trigonal MoHfCN in P3m1, no. 156, Va_Hf^{×} defect, 36 atoms/cell by r2SCAN → DOS within ~0.4 eV of E_F 0.300 states/eV per atom
(11-20)-oriented rhombohedral NbTiCN surface in R3m, no. 160, 7.7 Å thick by PBE (remark: doubtful: it includes the strain energy of another functional's geometry) → specific surface energy 3.00 J/m²
orthorhombic NiLaC2 in Amm2, no. 38 by MACE-MPA-0 (machine-learned potential) → cell volume per atom 13.9 Å³ per atom
SiAl2 in P-3m1, (10-10) surface, 12.3 Å film by LDA (VWN) (remark: doubtful: it includes the strain energy of another functional's geometry) → specific surface energy 1.04 J/m²
(101)-oriented L10 FeNi surface in P4/mmm, no. 123, 10.1 Å thick by PBEsol → ⟨d_NN⟩ 2.446 Å, film thickness (nucleus to nucleus) 8.059 Å, shortest interatomic contact 2.434 Å
rhombohedral AlInO3 in R32, no. 155 by r2SCAN → bulk modulus 213 GPa
InGaAsSb in Pmm2, (100) surface, 15.3 Å film by LDA (remark: doubtful: it includes the strain energy of another functional's geometry) → specific surface energy 0.55 J/m²
Bi, (11-20) film, thickness ≈ 9 Å, Sb substituted for the outermost Bi by PBE → work function Φ 4.42 eV
TaHfSe4, Bi_Se defect (next to 2 Hf and 1 Ta) in a sheet, 12.5% Bi doping by PBE → vertical height h between the lowest and highest atoms 3.781 Å, average distance from the dopant site to its 3 nearest neighbors 3.020 Å, relative change in area per atom -0.571 %
(010)-oriented orthorhombic AlGaInAs3 surface in Imm2, no. 44, 6.2 Å thick by HSE06@PBE → ionization energy 5.36 eV
HgZnSeTe in P3m1, (11-20) surface, 4.3 Å film by HSE06 → computed bandgap energy 2.88 eV
rhombohedral AlYO3 in R32, no. 155, Sn_Al defect, 1 out of 8 by r2SCAN → total spin magnetic moment of the cell 1 Bohr magnetons, largest on-site spin moment 0.150 Bohr magnetons